Simulation summary

compound & symmetry & lab value & theory & result \\
\hline
GaNbO$_6$Pb$_2$ & P4/mmm & - & MACE-MPA-0 (machine-learned potential) & G$_{VRH}$ 73.53 GPa; VRH Young's modulus 191.3 GPa; second-order elastic constant C$_{11}$ 280.0 GPa; second-order elastic constant C$_{12}$ 104.0 GPa; second-order elastic constant C$_{13}$ 110.6 GPa; second-order elastic constant C$_{33}$ 235.9 GPa \\
N$_4$Sn$_3$ & P31c & N4Sn3 (γ, spinel, Fd-3m): shear modulus 64 GPa (nanoindentation) & MACE-MPA-0 (machine-learned potential) & G$_{VRH}$ 40.39 GPa; VRH Young's modulus 108.2 GPa; second-order elastic constant C$_{11}$ 166.2 GPa; second-order elastic constant C$_{12}$ 85.54 GPa; second-order elastic constant C$_{13}$ 81.78 GPa; second-order elastic constant C$_{33}$ 181.0 GPa \\
InGaS2 & P-6m2 & - & MACE-MPA-0+D3(BJ) (machine-learned potential) & G$_{VRH}$ 16.01 GPa; VRH Young's modulus 39.38 GPa; second-order elastic constant C$_{11}$ 83.51 GPa; second-order elastic constant C$_{12}$ 29.08 GPa; second-order elastic constant C$_{13}$ -3.04 GPa; second-order elastic constant C$_{33}$ 36.91 GPa \\
cristobalite-type BO$_4$P & I$\bar{4}$ & - & DFT-r2SCAN & G$_{VRH}$ 65.83 GPa; VRH Young's modulus 147.2 GPa; second-order elastic constant C$_{11}$ 159.1 GPa; second-order elastic constant C$_{12}$ -38.87 GPa; second-order elastic constant C$_{13}$ 50.73 GPa \\